When Zn2SnSe4 (I-4) is calculated with r2SCAN+rVV10 with HSE06 band edges, the p-type limit of E_F − E_V is 0.38 eV and the n-type doping limit below the CBM is -0.01 eV.